Within PBEsol, ordered Ge0.5Si0.5O2 (C2) (biaxial ε∥ = +1.5%, (001) plane) is found to have a mean atomic volume of 16.2 A^3/atom.
Within PET-OMAD-S+D3(BJ) (machine-learned potential), In2PCl (R3m) is found to have a mean atomic volume of 28.4 A^3/atom.